1. RbZn₂Cl₅ (space group C2): LDA calculated smallest direct gap 3.877 eV
2. AlGaPbBr₆ (space group R3), -0.5% uniaxial strain along [11-20]: r2SCAN+D3(BJ) calculated smallest direct gap 3.211 eV
3. CsRbSn₂O₃ (space group R-3m): DD-PBE0 calculated smallest direct gap 2.217 eV, median energy of the optical transitions 6.324 eV
4. C₄H₈N₁₀O₈ (space group P-1), -1.6% biaxial strain in the (010) plane: ωB97X calculated smallest direct gap 8.641 eV